tetragonal Ca₂SrSi (P4/mmm)
functional: PET-OMat-S (machine-learned potential)
softest optical mode frequency at q = 0 (negative if unstable): 58.46 1/cm

trigonal Zn₅HgS₄Se₂ (P3m1)
functional: HSE12+SOC
calculated E_gap: 2.20 eV

rhombohedral Al₄BNAs₄ (R3m)
functional: HSE06
calculated direct band gap: 0.404 eV
hole effective mass (harmonic mean over directions): 0.253 m_0

Ti2N2O (I4/mmm)
functional: M06-2X
calculated E_gap: 4.71 eV